Computed values

[PET-OMat-S (machine-learned potential)] Sn4Ge2STe5 (P3m1, #156), neutral germanium antisite on the tellurium site (Ge_Te) (site 1 of 5), 36-atom supercell, elemental reference states (remark: doubtful: the cells may differ in a second way, such as a distortion that only some of them made, so their differences needn't come from the stated change): formation enthalpy = 1.00 eV
[HSE06] Al2B5N7 (Cm), Sn substituting for Al, 1 in 6 (remark: doubtful: the cells may differ in a second way, such as a distortion that only some of them made, so their differences needn't come from the stated change): calculated largest energy gap near the Fermi level = 2.233 eV, calculated energy of the lowest unoccupied state relative to the highest occupied state = 0.000 eV
[r2SCAN] Sr-Mg-Sn compound Sr2MgSn (Fm-3m, #225), (110) slab, d_slab = 8.5 Å: surface energy σ = 0.57 J m-2
[MS1] Cu4CoSnSiS7 (P1) (remark: not the ground state): total magnetic moment per atom = 0.21 μ_B/atom
[PBEsol] Sr-Mg-Pt-Zn compound SrMgPt2Zn (I-4m2, #119), neutral zinc antisite on the magnesium site (Zn_Mg), simulation box of 25 atoms: mean density of states in a window of roughly ±0.4 eV centred on EF = 0.354 states/eV per atom
[PET-OMAD-S (machine-learned potential)] La-Pd-Sn compound La2Pd6Sn (P-3m1, #164): volume = 19.5 A^3/atom
[PBEsol] CoPdGe4 (cobalt palladium germanide) (R-3m, #166), neutral palladium antisite on the cobalt site (Pd_Co), 24-atom supercell, elemental reference states (remark: doubtful: it relaxed to a cell whose proportions differ from the given one's by over 8%): formation enthalpy = 0.11 eV
[HSE12s] Mg-Sc-Zn compound MgSc2Zn (P4/mmm, #123): mean density of states in a window of roughly ±0.4 eV centred on EF = 0.661 states/eV per atom
[r2SCAN] Ni2AgAsO6 (R3, #146): largest local magnetic moment (spin contribution) = 1.628 Bohr magnetons
[r2SCAN] Ta-Pd-Al compound TaPd6Al (P4/mmm, #123), indium incorporated on the palladium sublattice (In_Pd) (next to 4 Al and 8 Pd), 1 out of 24: substitutional energy = 0.90 eV
[LDA] CaLaNi4Ge2 (calcium lanthanum nickel germanide) (P-6m2, #187): mean density of states in a window of roughly ±0.2 eV centred on EF = 0.639 states/eV per atom
[MS-B86bl] Ba-Sr-Pd-Ag compound BaSrPdAg (F-43m, #216), cadmium incorporated on the silver sublattice (Cd_Ag), 1 out of 8 (remark: doubtful: it includes the strain energy of another functional's geometry): substitutional energy = 0.09 eV